First-principles data

Au1 In2 Ni2(100) slab (space group #127), 6.9 Å thick / vdW-DF3-opt2 / density of states N(E) averaged over approximately EF ± 0.2 eV: 0.665 states/eV per atom
Ag4 Mg2 Sr1(100) slab (space group #139), 3.6 Å thick / r2SCAN (remark: doubtful) / density of states N(E) averaged over approximately EF ± 0.2 eV: 0.506 states/eV per atom